With r2SCAN, we obtain for ZnWN2 (zinc tungsten nitride) in P6_3mc a modulus of elasticity in shear of 134 GPa, a Young's modulus of 344 GPa, a Poisson's ratio of 0.29, a density of 10.9 g/cc, an inverse volume compressibility of 268 GPa and a universal elastic anisotropy index of 1.4. Calculations on ordered La3NSe1.5S0.5 in C2/m with r2SCAN yield a modulus of elasticity in shear of 46.0 GPa, a Young's modulus of 117 GPa, a Poisson's ratio of 0.28, a density of 6.41 g/cc, an inverse volume compressibility of 87.0 GPa and a universal elastic anisotropy index of 0.76. Calculations on ZrCuGa2 in Cmcm with r2SCAN yield a modulus of elasticity in shear of 50.2 GPa, a Young's modulus of 133 GPa, a Poisson's ratio of 0.32, a density of 7.66 g/cc, an inverse volume compressibility of 124 GPa and a universal elastic anisotropy index of 4.2. With r2SCAN, we obtain for U2AsN2 in P-3m1 a modulus of elasticity in shear of 78.4 GPa, a Young's modulus of 196 GPa, a Poisson's ratio of 0.25, a density of 11.1 g/cc, an inverse volume compressibility of 132 GPa and a universal elastic anisotropy index of 0.09. With r2SCAN, we obtain for Zr3Ni4Bi4 in I-42m a modulus of elasticity in shear of 58.2 GPa, a Young's modulus of 147 GPa, a Poisson's ratio of 0.26, a density of 9.48 g/cc, an inverse volume compressibility of 104 GPa and a universal elastic anisotropy index of 0.04. With r²SCAN+rVV10, we obtain for InZr4S8 in R-3m a modulus of elasticity in shear of 24.1 GPa, a Young's modulus of 51.5 GPa, a Poisson's ratio of 0.07, a density of 3.78 g/cc, an inverse volume compressibility of 10.5 GPa and a universal elastic anisotropy index of 5.4. With r2SCAN, we obtain for Ba2Mg4Sn3Sb (barium magnesium tin antimonide) in P-4m2 a modulus of elasticity in shear of 24.4 GPa, a Young's modulus of 61.1 GPa, a Poisson's ratio of 0.25, a density of 4.79 g/cc, an inverse volume compressibility of 40.9 GPa and a universal elastic anisotropy index of 0.13. With r2SCAN, we obtain for the Fe-Ni compound Fe4Ni3 in P6/mmm a modulus of elasticity in shear of 106 GPa, a Young's modulus of 267 GPa, a Poisson's ratio of 0.26, a density of 8.19 g/cc, an inverse volume compressibility of 187 GPa and a universal elastic anisotropy index of 0.59. With r2SCAN, we obtain for the Y-Ag-Al compound YAgAl2 in R-3m a modulus of elasticity in shear of 53.2 GPa, a Young's modulus of 134 GPa, a Poisson's ratio of 0.26, a density of 5.34 g/cc, an inverse volume compressibility of 91.1 GPa and a universal elastic anisotropy index of 0.07. Calculations on Pb2TmSbO6 in R-3 with r2SCAN yield a modulus of elasticity in shear of 59.1 GPa, a Young's modulus of 155 GPa, a Poisson's ratio of 0.31, a density of 9.45 g/cc, an inverse volume compressibility of 135 GPa and a universal elastic anisotropy index of 0.39. With r2SCAN, we obtain for the Cr-Rh-Ir compound Cr2RhIr in Pmm2 a modulus of elasticity in shear of 117 GPa, a Young's modulus of 294 GPa, a Poisson's ratio of 0.26, a density of 12.3 g/cc, an inverse volume compressibility of 203 GPa and a universal elastic anisotropy index of 0.31. Calculations on La2Ni3PtGe4 (lanthanum nickel platinum germanide) in P-4m2 with r2SCAN yield a modulus of elasticity in shear of 54.9 GPa, a Young's modulus of 144 GPa, a Poisson's ratio of 0.31, a density of 8.87 g/cc, an inverse volume compressibility of 125 GPa and a universal elastic anisotropy index of 0.90. Calculations on CaPdZn2Ge (calcium palladium zinc germanide) in Imm2 with r2SCAN yield a modulus of elasticity in shear of 22.3 GPa, a Young's modulus of 61.1 GPa, a Poisson's ratio of 0.37, a density of 6.26 g/cc, an inverse volume compressibility of 76.3 GPa and a universal elastic anisotropy index of 0.68. Calculations on Li2PtF6 (lithium platinum fluoride) in P4_2/mnm with r2SCAN yield a modulus of elasticity in shear of 27.1 GPa, a Young's modulus of 70.2 GPa, a Poisson's ratio of 0.29, a density of 5.50 g/cc, an inverse volume compressibility of 56.8 GPa and a universal elastic anisotropy index of 1.8. In experiments on Li2PtF6 (Na2SnF6 type, P21/c), the density is 5.33 g/cm³ (direct density measurement). Calculations on CsTaI6 in C2/c with r²SCAN+rVV10 yield a modulus of elasticity in shear of 8.4 GPa, a Young's modulus of 21.0 GPa, a Poisson's ratio of 0.25, a density of 5.52 g/cc, an inverse volume compressibility of 13.8 GPa and a universal elastic anisotropy index of 0.19. Calculations on La4Zn3O9 in Pnma with r2SCAN yield a modulus of elasticity in shear of 50.3 GPa, a Young's modulus of 130 GPa, a Poisson's ratio of 0.30, a density of 6.68 g/cc, an inverse volume compressibility of 106 GPa and a universal elastic anisotropy index of 0.19.